Computed values

additional magnesium atom in an amorphous SiBCN matrix containing 8% hydrogen, charge: 0, configurational average over supercells / DD-PBE0 on r2SCAN geometries (remark: not checked against measurements; the glass is a bond-switching model; the guest binds to a flaw of the glass in some cells) / barrier to diffuse 10 Å from its lowest-energy site: 3.19 eV
4H-carborundum, H-Cl pair (H_i–Cl_C), 4H polytype, charge -1, spin 1/2, on the hexagonal site of C, about C1 symmetry, nucleus: C with 4 Si at 1.88 to 1.91 Å, 4.4 Å from the atom with the most spin / r2SCAN on HSE06 geometries (remark: in a test radical the isotropic part was over 25% off the all-electron value) / carbon-13 contact hyperfine coupling: 23.5 MHz / dipolar ¹³C hyperfine coupling constant T (A∥ = a_iso + 2T): 1.77 MHz
SiMe3(OH) adsorbed on bare RuAl(110), adsorbed without dissociation, 1.00/nm² / r2SCAN+rVV10 / energy cost of deforming the surface to its adsorbed geometry: 0.05 eV / adsorbate strain energy (distortion/interaction analysis): 0.05 eV / adsorbate-surface interaction energy relative to the deformed fragments: -1.14 eV / E_ads,nl (nonlocal dispersion part of the adsorption energy): -0.40 eV
pristine (0001) face of the α polymorph of Al2O3, ordered monolayer of C6H6O (R-OH → RO* + H*, R = phenyl, H* on a surface anion) / optB88-vdW on rev-vdW-DF2 geometries (remark: this kind of calculation missed its lab check) / grafting density giving the lowest per-molecule energy (of 2.56, 3.41 and 5.11): 2.56 molecules/nm²